Within HSE03, ordered In0.5Ga0.5As (R3) is found to have a computed highest occupied to lowest unoccupied eigenvalue gap of 0.046 eV.
Within DFT (r2SCAN), the (10-10) surface plane of V2WB6 (P6/mmm) (13.6 Å thin film) (remark: doubtful) is found to have a mean density of states in a window of roughly ±0.2 eV centred on E_F of 0.415 states/eV per atom.
Within hybrid DFT (HSE06), In_Zr in Zr4Co7Ge6 (Im-3m) (1 in every 8 substituted) is found to have a substitution energy of 2.60 eV.
V_Sr⁰ in Ba2SrNBi (P4/mmm) (30 atoms per supercell) was studied in DFT (r2SCAN), where its average displacement of first-nearest-neighbor atoms away from the defect site equals 0.245 Å and its maximum change in position of a host atom equals 0.424 Å.
Within SCAN, SnGeS2Se2 (P1) is found to have an electron effective mass of 0.39 mₑ.
Within DFT (r2SCAN), BaCaFeN2 (C2/m) (remark: not the ground state) is found to have a minimum interatomic distance of 1.833 Å.
V_Nb⁰ (site 6 of 8) in ordered NbAs0.25P0.75 (Pm) (32-atom cell, chemical potentials of the pure elements) was studied in DFT (r2SCAN), where its defect formation energy equals 4.40 eV.
Hf substituting for Zr in Zr2V3Ir (P63/mmc) (25% Hf) was studied in DFT (LDA), where its mean density of states in a window of roughly ±0.4 eV centred on E_F equals 1.065 states/eV per atom.
Within DFT (r2SCAN), Cd substituting for Sn in rock-salt SnTe (Fm-3m) (1 in 16) is found to have a lattice parameter along the a axis of 6.351 Å, an average distance from the dopant site to its 6 nearest neighbors of 3.110 Å and a lattice volume change on a per-atom basis of -0.915 %.
A neutral Mo vacancy (next to 6 Al and 8 Mo) in Mo4Al3 (I4/mmm) (35-atom cell) was studied in r²SCAN-L, where its mean density of states in a window of roughly ±0.4 eV centred on E_F equals 0.595 states/eV per atom.
Ba_i⁰ in NaBa4B3N6 (Im-3m) (28 atoms per supercell) was studied in DFT (r2SCAN), where its computed maximum gap around the Fermi energy equals 1.142 eV and its computed highest occupied to lowest unoccupied eigenvalue gap equals 0.000 eV.
Within hybrid DFT (HSE06), V_O⁰ (site 1 of 5) in CrPO5 (Cc) (28-atom cell, chemical potentials of the pure elements) (remark: doubtful: it includes the strain energy of another functional's geometry) is found to have a defect formation energy of 2.22 eV.